Computed values

MgO (space group Fm-3m), Ge on Mg's site, charge +1, spin 1/2, about Oh symmetry, nucleus: Mg with 6 O at 2.07 to 2.13 Å, 3.01 Å from the atom with the most spin, mean of 12 alike; DD-PBE0 on HSE06 geometries (remark: this charge is never the stable one); ²⁵Mg NQCC -1.21 MHz; atomic spin population (Voronoi partitioning) -0.001 electrons